formula, case, theory, remark, length of the shortest copper–copper bond [Å], max. Cu-Cu bond distance [Å], bond length between surface Cu and adsorbate Al [Å]
pristine copper (111) substrate, "surface Cu atom (bonded to 9 Cu, and to Al of the adsorbate; level with the adsorbate-free surface's top heavy atom) beside reacted AlH3(NMe3) (split into C3H11AlN (on Cu) and H (on Cu)), coverage 1.14 per nm²", r²SCAN+rVV10, other products may be lower, 2.48, 2.59, 2.53